First-principles data

| compound | symmetry | system | theory | result |
|---|---|---|---|---|
| rhombohedral AlAs3Ga3P | #160 | (11-20) slab, 7.9 Å thin film | DFT (LDA) | calculated E_gap 1.0 eV |
| RuPt | P-6m2 | (11-20) surface, 5.5 Å film | PET-OMat-S (machine-learned potential) | surface energy σ 2.3 J/m² |